Simulation summary

## gaseous SnH3(SiMe3), name: trihydrido(trimethylsilyl)tin
binary-encounter-Bethe (BEB) theory on G0W0 levels//ωB97X-D3(BJ) results
remark: not checked against measurements
total EI cross section (70 eV): 18.7 Å²
total EI cross section (100 eV): 17.6 Å²
total EI cross section (200 eV): 13.2 Å²
total EI cross section (500 eV): 7.42 Å²
total EI cross section (1000 eV): 4.42 Å²

## substitutional Rh at the Ti site 5.1 Å below the Si/Ti-terminated Ti5Si3(0001) surface
rev-vdW-DF2 results
Δz of Rh from the topmost clean-surface atoms (positive outward): -5.10 angstrom
off-site displacement of Rh: 0.19 angstrom
shortest Rh–Si distance: 2.50 angstrom
shortest Rh–Ti distance: 3.03 angstrom
QTAIM charge of Rh: -0.95 e
maximal displacement magnitude among host atoms: 0.12 angstrom